VSe2 (P-3m1) | PBE+D3(BJ) (remark: not the ground state) | D$_{calc}$: 6.152 g/cm³ | average nearest-neighbour interatomic distance: 2.469 angstrom | unit-cell parameter a: 3.298 angstrom | length of lattice vector c: 5.984 angstrom | average nearest-neighbor distance at the 6-coordinate V site: 2.469 angstrom; vs observed: a = 3.35, c = 6.1 Å (1T)
Al$_{7}$Pt (#65) | DFT-PBE | D$_{calc}$: 5.012 g/cm³ | average nearest-neighbour interatomic distance: 2.739 angstrom | unit-cell parameter a: 7.911 angstrom | lattice parameter b: 11.21 angstrom | length of lattice vector c: 2.870 angstrom | average nearest-neighbor distance at the 12-coordinate Pt site: 2.787 angstrom